DFT results

We ran B2GP-PLYP-D3(BJ)//ωB97X-D3(BJ) on the gas-phase dissociation SnHMe2 → SnMe2 + H (remark: not checked against measurements) and found that its BDE at 0 K is 1.83 eV.
We ran B2GP-PLYP-D3(BJ)//ωB97X-D3(BJ) on the gas-phase dissociation TaCl5(NCMe) → TaCl4(NCMe) + Cl (NCMe: acetonitrile) (remark: not checked against measurements) and found that its BDE at 0 K is 3.70 eV.